a vacant O site with 2 additional H near the a-SiO2/a-InGaZnO4 interface (model #2) (3.2 Å into the amorphous InGaZnO4 from interface 1) was studied in HISS (remark: one site in one model; shallow levels aren't counted; the passivant doesn't stay bonded at the defect; the defect moves or rebonds away from this site; its depth differs with its charge), where its stable charge state q at EF = EV (amorphous InGaZnO4) equals 4 e and its stable charge state at the CBM of amorphous InGaZnO4 equals 2 e.